Computed values

* BiO2SbSe [Cmmm]: B3PW91 theoretical minimum direct energy gap 2.082 eV
* Cl5HSi2 [P2_1/c], uniaxial strain ε = +3.6% along [001]: PBE0 theoretical minimum direct energy gap 6.930 eV